First-principles data

crystal; space group; case; method; result
Fe2VO5; C2/c; -; HSE; calculated energy gap 1.34 eV
Cs3Sc2Sb3; C2/m; -; r2SCAN with spin-orbit coupling; "VBM spin splitting (r2SCAN) 0.000 meV; valence-band-edge Rashba constant calculated with r²SCAN 0.00 eV Å; CBM spin splitting (r2SCAN) 0.000 meV; r²SCAN conduction-band-edge Rashba constant 0.00 eV Å; valence-band-edge valley splitting calculated with r²SCAN 0.000 meV"
TlPt2O3; R-3m; -; DD-r2SCANH with spin-orbit coupling; calculated energy gap 1.45 eV
Cs4CoO2Te; I41/amd; -; r²SCAN; volume 43.9 A^3/atom
SrTiF6; Fm-3m; element: K; r2SCAN+U; "mean binding energy of potassium atoms occupying interstitial voids 2.23 eV per atom; mean potassium intercalation potential 2.23 V; relative volume change on filling with potassium 1.5 %; ΔE vs. competing phases (K-filled host) 77 meV/atom; unsigned volume change on potassium uptake, per atom taken up 2.4 Å³"
ThIr3B2; P6/mmm; -; r²SCAN; net magnetization 0.03 μ_B/atom
Li2CrCl4; Fdd2; -; r2SCAN+U; formation enthalpy -1.72 eV per atom
KMoO3; Pm-3m; compare: mixture; LDA; "LDA equilibrium volume 11.61 A^3/atom; energy of formation ΔEf (DFT-LDA) -2.433 eV per atom; largest atomic magnetic moment in the local density approximation 0.00 Bohr magnetons"